Simulation summary

| Formula | Space group | Case | Theory | Computed band gap Eg [eV] | observed |
|---|---|---|---|---|---|
| 10H-SiC | P3m1 | - | PBE0@PBE | 3.6 | SiC (6H, P63mc): band gap = 3.0 eV (300 K) |
| half-Heusler CoMnSb | - | - | PBEsol | 0.0 | - |
| GeSb2S2Te2 | - | nanosheet, in-plane εxx = εyy = +1.6% | LDA | 0.6 | - |
| tetragonal TaNbO5 | I4mm | - | r2SCAN | 1.7 | - |
| cubic HfO2 | Fm-3m | - | revPBE | 3.8 | HfO2 (phase not stated): band gap = 5.6 eV |
| triclinic W4S5Se3 | P1 | - | HSE06@PBE | 1.4 | - |
| SnPtSe4 | - | sheet, -1% biaxial strain in its plane | LDA | 0.7 | - |
| trigonal Ge2V2Te5 | P-3m1 | P-3m1 ordering, 43% unlike pairs | HSEsol | 0.0 | - |